Calculated properties

crystal; symmetry; system; functional; remark; result
hydroxylated β-Ga2O3(010), with 5.8 terminal OH and 5.8 bridging OH per nm²; -; "reaction O-GaMe2* + H2O2 → O-GaMe(OMe)* + H2O (oxidant's insertion; following O-H* + GaMe3 → O-GaMe2* + CH4; the grafted Ga is bonded to one O and one OH of the surface), 1.37 nm² cell"; ωB97M-V//r2SCAN+rVV10; not checked against measurements; "forward reaction barrier from the adsorbed state 1.70 eV; TS energy vs. separated reactants 0.70 eV; reverse barrier from the adsorbed products 5.65 eV"
(CH3)2NNH2* → N(CH3)2* + NH2* on Ru(0001) precovered with 5.9 Cl atoms/nm²; -; 1.02 nm² cell; harmonic transition-state theory on rev-vdW-DF2; "this method missed its lab check on clean surfaces' barriers; may be too fast, as any rise to the separated fragments isn't counted"; "log10(kf/s⁻¹) at 200 °C 6.6; log10(kf/s⁻¹) at 300 °C 7.6; log10(kf/s⁻¹) at 400 °C 8.3"
Si₂Ge≡Si• centre near the interface of SiO2 on Si0.5Ge0.5(001) pseudomorphically strained to Si; -; 0.8 Å into the Si0.5Ge0.5 from interface 2, total charge +1, reaction: Si-H + H on an anion → bare Si + H2; r2SCAN + harmonic transition-state theory; "one path at one site in one model; the reactants have a lower arrangement; only H's modes are counted; no tunnelling; the same calculation in HSE06 missed its lab check"; "forward kinetic isotope effect, kH/kD, at 125 °C 2.8; forward kinetic isotope effect, kH/kD, at 400 °C 2.0"
thermal ALD of Co films on the (0001) surface of Co with Co(EtCp)2 as precursor and O3 as coreactant; -; doses: 10 Pa for 2 s then 100 Pa for 10 s, with 5 s purges; a mean-field microkinetic model on r2SCAN+rVV10//rev-vdW-DF2 (worse than guessing on published processes); "this model missed its lab check; the growth of metal is probably false, as such processes give oxides; the model has no sink for the precursor's carbon, so any that stays limits growth; saturation is unsure, as dense layers rebuild the surface; no growth of Co, with solid Co3O4 favoured; that may be false, as this functional puts deposition too far uphill"; "net per-cycle Co growth at 100 °C 0.00 atoms/nm²; net per-cycle Co growth at 200 °C 0.00 atoms/nm²"
LaF3(0001); -; ligand transfer F* + HBr → Br* + HF, which hands Br to a top La atom (originally bonded to 9 F), 1.33 nm² cell; HSE06-D3(BJ)//r2SCAN+rVV10; "r2SCAN+rVV10 missed its lab check on barriers; a lower path may exist"; "intrinsic barrier from the adsorbed state 0.05 eV; ETS relative to the separated reactants -0.48 eV; reverse barrier from the adsorbed products 0.42 eV"
lone Ni adatom on stepped Zn(0001) at the B step (triangular microfacet); -; -; r2SCAN+rVV10; "this method missed its lab check on barriers; a lower site may have been missed; the adatom is metastable, as it's lower once it enters or rearranges the surface"; energy barrier for hops parallel to the step, at its lower edge 0.155 eV
LiNbO3-type lithium metatantalate; -; platinum dopant on a tantalum site; HSE06; "spin-orbit coupling matters here, and is left out; less sure for a partly filled d or f shell; a charge may not be stable; the host's gap is unsure"; "(−/2−) charge transition level above the VBM 4.22 eV; (−/2−) charge transition level below the CBM 1.21 eV; (2−/3−) charge transition level above the VBM 4.42 eV; (2−/3−) charge transition level below the CBM 1.01 eV"
the gas-phase oxidative addition Mo(EtCp)2 + CH3OH → MoH(CH3O)(EtCp)2; -; -; ωB97M-V//ωB97X-D3(BJ); this method missed its lab check on transition metals' reaction enthalpies; "ΔH of reaction at 298 K -98.9 kJ/mol; Gibbs free energy of reaction at 100 °C and 1 bar -19.2 kJ/mol; Gibbs free energy of reaction at 200 °C and 1 bar 1.8 kJ/mol; Gibbs free energy of reaction at 300 °C and 1 bar 22.5 kJ/mol; Gibbs free energy of reaction at 400 °C and 1 bar 43.0 kJ/mol"
wurtzite aluminium nitride; -; defect pair of a nitrogen self-interstitial and a nitrogen self-interstitial, charge +1, C1 symmetry; RPBE at r2SCAN's lattice; -; "average distance of 2 N neighbors from the other of the two N atoms in the defect 1.386 Å; average N-N bond length to 2 neighbors, for one of the defect's two N atoms 1.389 Å"
magnesium and molybdenum co-doped zinc blende GaN, 6.25 at.% Mg and 2.08 at.% Mo on the cation sublattice; -; stress-free, one quasi-random Ga44Mg3MoN48 cell; r2SCAN+rVV10; -; unit-cell volume per cation site 22.90 Å³
the gas-phase ligand exchange HfCl4 + GeH4 → HfHCl3 + GeH3Cl; -; -; r2SCAN-D4//ωB97X-D3(BJ); not checked against measurements; activation enthalpy at 298 K relative to the separated reactants on the singlet surface 140.9 kJ/mol
gallium(III) phosphide (GaP); #216; in shear on (111) along [-1-12], other stresses relaxed; r2SCAN; -; "minimum Ga–P distance at maximum stress among atoms that are neighbors in the unstrained crystal 2.29 Å; maximum Ga–P bond length at peak stress (bonds as defined in the unstrained crystal) 2.53 Å"
the reaction SiH3Cl* → SiH2Cl* + H* on Si/Ti-terminated Ti5Si3(0001); -; -; harmonic transition-state theory on r2SCAN+rVV10//rev-vdW-DF2; "the same calculation in rev-vdW-DF2 missed its lab check on barriers; run without spin, with rev-vdW-DF2's change with spin added; the program warned about an electronic state; the saddle has no imaginary mode on a rigid slab; the barrier may be too low, as DFT didn't follow the whole path; it probably has a faster way to split"; "log10(kf/s⁻¹) at 200 °C 9.3; log10(kf/s⁻¹) at 300 °C 9.9; log10(kf/s⁻¹) at 400 °C 10.4; log10 of the reverse reaction rate per site in s⁻¹ at unit coverages and 300 °C -0.2"
Pd2Al3; #164; freestanding 0.63 nm thick membrane with (11-20) surface orientation, made, 3 atomic layers; PBEsol on rescaled r2SCAN geometries; not checked against measurements; "energy per atom relative to the bulk crystal at 0 K 0.476 eV atom⁻¹; surface excess energy based on nominal area at 0 K 1.53 J/m²"
atomic F on the Si-terminated IrSi(011) surface; -; axes b < a < c, 1.3 F atoms/nm², most stable site; rev-vdW-DF2; -; "maximum displacement of the host atoms 0.19 Å; lattice distortion energy of the host 0.15 eV"
amorphous 1:1:2 indium-gallium-zinc oxide; -; "H atom (of a hydroxyl; nearest O at 0.982 and 2.07 Å; its O has Ga at 1.93 Å (which has 4 O), Zn at 2.06 Å (4 O), In at 2.31 Å (6 O)) at interstitial H (charge +1; as a hydroxyl; nearest metals Ga at 2.4 Å, Zn at 2.5 Å, Ga at 2.7 Å, Zn at 2.8 Å and In at 2.9 Å)"; LAK on r2SCAN geometries; "such values missed their lab check, which had only other elements; a learned potential made the glass"; "C_Q(²H) 0.246 MHz; asymmetry ηQ of the quadrupole coupling tensor 0.01"
zirconium orthosilicate (ZrSiO4); #141; rhenium dopant on a silicon site; HSE06; -; FWHM at 300 K of the luminescence from hole capture by a centre of charge 0 0.76 eV
hydroxylated monoclinic-phase HfO2 (-111), OH site density 2.3 per nm² terminal plus 2.3 per nm² bridging; -; "reaction O-H* + Cu(hfac)(vtms) → O-Cu(vtms)* + Hhfac (first ligand exchange; vtms = vinyltrimethylsilane), 1.31 nm² cell"; r2SCAN+rVV10; not checked against measurements; "overall reaction energy, from separated reactants to separated products 0.74 eV; energy of the separated products relative to the separated reactants, at the best site found -0.14 eV; energy of the adsorbed products relative to the separated reactants, before desorption -0.18 eV; desorption energy E_des (gaseous product) 0.92 eV"
intermediate 1 in the cleavage of the Si-Si bond of SiF3-SiH2SiH3, a cluster model of silicon, by F⁻ in water; -; "3 further explicit waters, etchant at 1 mol/L, associative path; at this point: adduct"; B3LYP-D4/C-PCM; -; Si(central)–Si(leaving) bond length 2.344 Å
clean (110)-oriented InP surface; -; "reaction Ga(C2H5)3(g) → Ga(C2H5)2* + C2H5* (dissociative adsorption; Ga(C2H5)2 goes to the P atom and C2H5 to the In atom) at two top atoms that face each other across a trough (bare In and bare P), 1.47 nm² cell"; r2SCAN+rVV10; -; "d(Ga–P) at the TS (bond formed) 2.45 Å; d(C–In) at the TS (bond formed) 2.40 Å; transition-state interatomic distance of the Ga–C bond broken in the reaction 2.22 Å; lower bound on the imaginary frequency of the transition state 239 1/cm"
wurtzite gallium(III) nitride; #186; defect pair of an iron dopant on a gallium site and an interstitial lithium atom, charge 0, Cs symmetry, local vibrational mode: the 2nd highest of 6, mostly of atoms other than the defect's Li; RPBE at r2SCAN's lattice; may lie within the host's longitudinal optical band; harmonic vibrational frequency 738 1/cm
rhombohedral LaAlO3; R-3c; vanadium (V, which isn't a vacancy) on Al's site, in its lowest form at each charge; r2SCAN; "rough, as the host's stress is far from linear; the supercell may bias an open shell's anisotropy; not checked against measurements"; "biaxial strain coefficient of the formation energy, (001) plane, tensile strain positive, charge state q = 0 -143 meV/%; dE_f/dε for uniaxial stress ∥ [100] (ε > 0 in tension, q = 0, min. over orientations) -40 meV/%; strain derivative of the defect formation energy for uniaxial stress along [100] (tensile strain positive), charge state 0, maximum over defect orientations -22 meV/%"
LaCl3(10-10); -; reaction La* + Cl* + HCOOH(g) → La(HCOO)* + HCl(g) at a top La atom (originally bonded to 8 Cl), 1.96 nm² cell; rev-vdW-DF2//r2SCAN+rVV10; not checked against measurements; reaction energy of ligand uptake -0.31 eV
Ge substitutional for Al at the θ-CuAl2 (211) twin boundary; -; substituting on the most compressed Al site, one solute atom per 0.74 nm²; r2SCAN; not checked against measurements; energy change on moving the solute from a substitutional site in bulk CuAl2 to the segregation site -0.02 eV